Simulation summary

Within HSE06, a ruthenium interstitial (Ru_i) in m-HfO2 (charge +1, spin 1/2, about Ci symmetry, nucleus: Hf with 7 O at 2.03 to 2.28 Å, 3.3 Å from the atom with the most spin, mean of 2 alike) is found to have a Voronoi atomic spin population ρ of 0.000 electrons.